Simulation summary

## low-density amorphous structure of InGaZnO4 at 5.53 grams per cubic centimetre, O atom (bonded to 1 In, 1 Ga and 2 Zn; 2.41 Å from the defect) at an O vacancy holding two H (charge 0; as two H on metals; the missing O was bonded to 1 In and 2 Ga; nearest metals Ga at 1.6 Å, In at 2.2 Å, Ga at 2.5 Å, Zn at 2.9 Å and Ga at 3.6 Å)
r²SCAN results
remark: not checked against measurements; a learned potential made the glass; with the core hole its sign may differ
O 1s XPS binding energy shift (initial-state approximation) referenced to the mean of all O sites in the defect-free film: -0.24 eV
O 1s BE shift (initial state only, same atom, defective minus pristine): -0.51 eV